With DD-r2SCANH with spin-orbit coupling, we obtain for CuRbO in No. 139 a lowest direct band-to-band transition energy minus band gap in DD-r2SCANH of 0.00 eV. With PBEsol, we obtain for InAg₂Mg₂ in No. 160 (wavelength: 300, thickness: 10) a yellowness (b*) of -3, a C* (CIE L*C*h) of 3, a solar-weighted absorptance of a planar surface of 22 %, a visible light transmittance of a film 10 nm thick of 14 %, a photon-energy span of the hyperbolic band of 0.00 eV and a polarised reflectance contrast ΔR at 300 nm of 2 points. Calculations on In₂YbTe₄ in No. 66 with r2SCAN+rVV10 yield a net spin moment of 0.00 μ_B/atom. Calculations on OsTcTaZr in No. 216 with r2SCAN yield a ρ_calc of 13.97 g/cm³, a decomposition energy (negative if stable) of 21 meV per atom, a cohesive energy of 7.59 eV/atom and a density of states at the Fermi level of 0.20 per eV per atom. Calculations on BiBaI in No. 139 with r2SCAN+rVV10 yield a ρ_calc of 6.81 g/cm³, a cohesive energy of 3.57 eV/atom and a density of states at the Fermi level of 0.145 per eV per atom. With r2SCAN+rVV10, for the best-conducting or the mean polarisation, we obtain for AgGe2SbTe4 in P4/mmm (remark: above a zero of ε1 at 0.14 eV that is too damped to count) a lowest plasmon energy ħω_p (highest-conductivity or averaged polarization) of 16.55 eV. With r2SCAN, we obtain for Yb3LuPd4 in Im-3m a ρ_calc of 11.35 g/cm³, a decomposition energy (negative if stable) of 17 meV per atom, a cohesive energy of 4.20 eV/atom and a density of states at the Fermi level of 1.62 per eV per atom. Calculations on Ti₂MgO₃ in No. 166 with r2SCAN yield an atomic volume of 9.4 Å^3/atom. With r2SCAN, we obtain for NbCsB₂O₆ in No. 31 a ΔEf of -2.72 eV/atom. Calculations on cubic perovskite SnCsF₃ with r2SCAN+rVV10 with independent particles and HSE06's gap, at long wavelengths yield a Δn(ω→0) in the IPA of 0.000 and a long-wavelength refractive index (IPA) of 1.89. With r2SCAN, we obtain for CdSc2Se4 in Fd-3m an atomic volume of 25.6 Å^3/atom. With r2SCAN+rVV10, we obtain for ThBiI in No. 129 a ρ_calc of 9.51 g/cm³, a decomposition energy (negative if stable) of 450 meV per atom, a cohesive energy of 4.06 eV/atom and a density of states at the Fermi level of 1.09 per eV per atom. With r2SCAN, with a core hole, we obtain for SnWO4 in P213 (element: O) a mean O 1s BE (with core hole) of 529.19 eV and a range of O 1s core-level binding energies across sites of 0.28 eV. With r2SCAN, we obtain for Chevrel-phase Mo₆KS₈ an rms Fermi velocity of 1.68 10⁵ m/s and a plasma energy ratio max(ħω_p)/min(ħω_p) of 1.03. With r2SCAN, we obtain for SnAu₂Sc₂ in No. 127 a photon-energy span of the hyperbolic band of 0.07 eV, a C* (CIE L*C*h) of 1, a CIE 1976 lightness (L*) of 81, an a* of 0.00, a yellowness (b*) of 1 and a minimum principal-axis plasma energy ħω_p,min of 2.73 eV. With r2SCAN, we obtain for VCu₂LiO₄ in No. 111 a ρ_calc of 4.66 g/cm³, a decomposition energy (negative if stable) of 38 meV per atom and a cohesive energy of 4.92 eV/atom. With r2SCAN, we obtain for Hf4CuSi4 in C2/m a photon-energy span of the hyperbolic band of 0.00 eV, a C* (CIE L*C*h) of 2, a CIE 1976 lightness (L*) of 75, an a* of 0.00, a yellowness (b*) of 2 and a minimum principal-axis plasma energy ħω_p,min of 3.19 eV. With HSE06, we obtain for Zn₂CaO₃ in No. 36 a calculated Eg of 3.46 eV. With r2SCAN, we obtain for InRu₂Sc₃ in No. 123 a net spin moment of 0.00 μ_B/atom. Calculations on MoV₂O₈ in No. 31 with r2SCAN yield a ρ_calc of 3.74 g/cm³, a decomposition energy (negative if stable) of 50 meV per atom and a cohesive energy of 5.70 eV/atom. With r2SCAN, we obtain for AlRh₄LiGe₂ in No. 166 a decomposition energy (negative if stable) of 32 meV per atom and a density of states at the Fermi level of 0.27 per eV per atom. Calculations on Cu₂Sr₂I in No. 187 with phonons alone in PBEsol, at 300 K yield a 300 K mean free path of conduction electrons of 11.1 nm. Calculations on Al₂SrAs₂ in No. 166 with r2SCAN+rVV10 yield a maximum eigenvalue of the hole effective-mass tensor of 0.50 m_0, an energy separation between the highest and second-highest valence bands at the VBM k-point of 1.61 eV, a minimum interband spacing to the next-higher band over near-edge electron states of 0.58 eV, a minimum energy spacing between the highest and second-highest valence bands near the band edge of 1.52 eV, a larger of the average electron and hole effective masses of 0.34 m_0 and a contrast between electron and hole directions of 40.5. Calculations on CaSrNF in No. 160 with r2SCAN, for one domain at 0 K yield a magnitude of the longitudinal piezoelectric coefficient d33 along c of 1.2 pC/N.